According to hybrid DFT (HSE06), ZrO2 [Pca21] has a calculated maximum gap around the Fermi energy of 5.459 eV and a calculated E_gap (HOMO-LUMO) of 5.459 eV. When ZrO2 (phase not stated) is measured, the band gap is 5.8 eV (indirect). According to TASK, potassium metatantalate (KTaO3) [Pm-3m] has a calculated maximum gap around the Fermi energy of 3.167 eV and a calculated E_gap (HOMO-LUMO) of 3.167 eV. In experiments on KTaO3 (Pm-3m), the band gap is 3.4 eV. At the DD-RSH-CAM level, a B atom occupying a Zn lattice site in zinc-blende ZnS (1/27 substitution) shows a calculated maximum gap around the Fermi energy of 3.114 eV, a total spin magnetic moment of the cell of 1 μB and a maximum atom-resolved spin moment of 0.102 μB. Experimentally, undoped ZnS (cubic, F-43m) has a band gap of 3.8 eV (single crystal). According to hybrid DFT (HSE06), substitutional nickel on the silver site (Ni_Ag) (site 2 of 2) in GaAg2BO4 [I-4] (12.5% Ni) (remark: doubtful) has a calculated maximum gap around the Fermi energy of 1.010 eV. According to hybrid DFT (HSE06), WBa3O5Cl2 [P21/m] has a calculated maximum gap around the Fermi energy of 5.218 eV and a calculated E_gap (HOMO-LUMO) of 5.218 eV. At the HISS level, a neutral Mg vacancy (site 2 of 2) in Mg2Sc3GaO8 [Cm] (28-atom cell) shows a calculated maximum gap around the Fermi energy of 2.677 eV, a calculated E_gap (HOMO-LUMO) of 2.096 eV, a total spin magnetic moment of the cell of 2 μB and a maximum atom-resolved spin moment of 0.772 μB. At the hybrid DFT (HSE06) level, substitutional arsenic on the sulfur site (As_S) (site 2 of 3) in Bi3PS3 [P21/m] (1 in 12) shows a calculated maximum gap around the Fermi energy of 0.890 eV and a calculated E_gap (HOMO-LUMO) of 0.000 eV. At the hybrid DFT (HSE06) level, H substituting for O (site 2 of 2) in ScInO3 [R3] (1 in 24) shows a calculated maximum gap around the Fermi energy of 3.145 eV, a calculated E_gap (HOMO-LUMO) of 1.083 eV, a total spin magnetic moment of the cell of 1 μB and a maximum atom-resolved spin moment of 0.177 μB.